Simulation summary

Formula & Case & Functional & Remark & Result \\
\hline
the reaction O2* → 2 O* on Ru(10-15) precovered with 5.9 C2H5 per nm² & 1.35 nm² cell & r²SCAN+rVV10//rev-vdW-DF2 & the same calculation in rev-vdW-DF2 missed its lab check on clean surfaces' barriers; the layer rearranges into a lower form than its reference; the layer has a lower arrangement that the search missed; the layer rearranges into a higher form than its reference, and a lower one may exist; the search may have missed a lower arrangement of the layer & reverse barrier referenced to the products adsorbed separately 3.76 eV \\
dissociation of adsorbed CH$_{3}$OH into adsorbed CH$_{3}$O and H on F-precovered Mo(110) (10.7 F atoms per nm²) & surface cell area 1.12 nm² & r²SCAN+rVV10//rev-vdW-DF2 & the same calculation in rev-vdW-DF2 missed its lab check on clean surfaces' barriers; the layer has a lower arrangement that the search missed; the barrier may be too high, as the path starts above the reactants' lowest state; counts from the reactant's rearranged layer; the top may be too high, as its layer is in a higher form than the reactant's & reverse barrier referenced to the products adsorbed separately 1.81 eV; E$_{TS}$(covered) − E$_{TS}$(clean), both relative to the gas phase 0.09 eV \\